First-principles data

Q: What does PBEsol give for P_O (site 2 of 3) in SrTa4O11 (P6_322) (1-in-22 replacement)?
A: The substitution energy is 6.68 eV.